First-principles data

RPBE//r2SCAN+rVV10 predicts that the reaction Zr* + 4 F* + Si(CH3)3(OCH3)(g) → Zr vacancy + ZrF3(OCH3)(g) + SiF(CH3)3(g) at a top Zr atom (originally bonded to 6 F; already out on the surface, 6.4 Å from its lattice site) on fluorinated monoclinic ZrO2(-111), with 18.0 F per nm² (in a rebuilt form of the surface, 1.33 nm² cell) (remark: r2SCAN+rVV10 missed its lab check on which materials etch; the surface has many rebuilt forms, and lower ones may exist; the surface is metastable, as it has a lower form) has an overall reaction energy per atom removed of 0.70 eV.
RPBE//r2SCAN+rVV10 predicts that the reaction Al* + 3 F* + 3 CH3SH(g) → Al vacancy + Al(SCH3)3(g) + 3 HF(g) at a top Al atom (originally bonded to 6 F) on 6-fold site of α-AlF3(01-12) (lateral cell area of 1.92 nm²) (remark: r2SCAN+rVV10 missed its lab check on which materials etch) has an overall reaction energy per atom removed of 5.54 eV.